When a (100)-oriented surface of delta-zinc(II) chloride (6.4 Å thin film) is calculated with DFT (PBEsol), the surface energy is 0.12 J/m2.

When a (100)-oriented surface of Hf₂N₂O (C2/m) (4.4 Å thin film) is calculated with MACE-MPA-0 (machine-learned potential), the surface energy is 1.82 J/m2.

When a (010)-oriented surface of baddeleyite-type NbNO (10.0 Å thin film) is calculated with SevenNet-l3i5 (machine-learned potential), the surface energy is 2.08 J/m2.

We ran revPBE on a (11-20)-oriented surface of PdPtRb₄C₄ (P-3m1) (8.0 Å thin film) (remark: doubtful: it includes the strain energy of another functional's geometry) and found that its surface energy is 0.36 J/m2.

When a (11-20)-oriented surface of ordered Hf₀.₅Zr₀.₅N (P-6m2) (9.4 Å thin film) is calculated with DFT (PBE) (remark: doubtful: it includes the strain energy of another functional's geometry), the surface energy is 2.50 J/m2.

When a (100)-oriented surface of ordered In₀.₅Ga₀.₅P (Pmn2₁) (6.0 Å thin film) is calculated with DFT (PBEsol), the surface energy is 0.69 J/m2.

When a (100)-oriented surface of zinc monoxide (ZnO) (P4₂/mnm) (8.3 Å thin film) is calculated with PET-MAD-S 1.6 (machine-learned potential), the surface energy is 0.75 J/m2.

We ran PET-OMAD-S (machine-learned potential) on a (11-20)-oriented surface of ordered GaAs₀.₄Sb₀.₆ (R3m) (6.4 Å thin film) and found that its surface energy is 0.53 J/m2.

When a (110)-oriented surface of ordered W₀.₆Mo₀.₄ (C2/m) (12.6 Å thin film) is calculated with PET-OMAD-S (machine-learned potential), the surface energy is 3.45 J/m2.

We ran PET-OMAD-S (machine-learned potential) on the (100) surface of AuCu2Sn (Ama2) (4.3 Å film) and found that its surface energy is 0.98 J/m2.

When a (100)-oriented surface of SnNi₂Sc₂ (P4/mbm) (3.6 Å thin film) is calculated with SevenNet-l3i5 (machine-learned potential), the surface energy is 1.24 J/m2.

We ran WC on a (11-20)-oriented surface of ordered Mg₀.₅Zn₀.₅O (P3m1) (9.8 Å thin film) (remark: doubtful: it includes the strain energy of another functional's geometry) and found that its surface energy is 1.22 J/m2.

When a (10-10)-oriented surface of Sn₄Cu₃Au (P-3m1) (11.0 Å thin film) is calculated with MACE-MPA-0 (machine-learned potential), the surface energy is 0.58 J/m2.

We ran DFT (PBE) on a (100)-oriented surface of V₂Nb₂CN₃ (Imm2) (7.2 Å thin film) (remark: doubtful: it includes the strain energy of another functional's geometry) and found that its surface energy is 2.80 J/m2.

When a (110)-oriented surface of zinc monoselenide (ZnSe) (7.9 Å thin film) is calculated with revPBE (remark: doubtful: it includes the strain energy of another functional's geometry), the surface energy is 0.17 J/m2. As measured, the (110) surface of ZnSe (F-43m) has a surface energy of 0.6 J/m² ((110) face, fracture energy, fracture experiments).

We ran r2SCAN meta-GGA on a (10-10)-oriented surface of epsilon-titanium(II) oxide (15.6 Å thin film) (remark: doubtful: it includes the strain energy of another functional's geometry) and found that its surface energy is 2.22 J/m2.

When a (100)-oriented surface of ordered Ge₀.₅Si₀.₅O₂ (P2₁) (4.4 Å thin film) is calculated with RPBE (remark: doubtful: it includes the strain energy of another functional's geometry), the surface energy is 0.42 J/m2.

We ran DFT (PBEsol) on a (010)-oriented surface of BaSb₂ (C2/m) (12.9 Å thin film) (remark: doubtful: it includes the strain energy of another functional's geometry) and found that its surface energy is 0.40 J/m2.

When a (100)-oriented surface of ordered W₀.₅Mo₀.₅Si₂ (C2/m) (11.7 Å thin film) is calculated with DFT (PBE) (remark: doubtful: it includes the strain energy of another functional's geometry), the surface energy is 2.55 J/m2.

We ran DFT (PBE) on a (001)-oriented surface of rutile vanadium(IV) oxide (P4₂/mnm) (5.7 Å thin film) and found that its surface energy is 0.97 J/m2.

We ran DFT (PBE) on the (010) surface of MgSiP2 (Pna21) (12.1 Å film) (remark: doubtful: it includes the strain energy of another functional's geometry) and found that its surface energy is 0.66 J/m2.

We ran PET-OMAD-S (machine-learned potential) on a (11-20)-oriented surface of SnPbO₂ (R3m) (7.6 Å thin film) and found that its surface energy is -0.04 J/m2.

When a (11-20)-oriented surface of ordered NiSe₀.₅S₀.₅ (P-6m2) (3.6 Å thin film) is calculated with DFT (PBE), the surface energy is 0.09 J/m2.

We ran DFT (PBEsol) on a (001)-oriented surface of orthorhombic lanthanum scandium oxide (5.6 Å thin film) and found that its surface energy is 1.21 J/m2.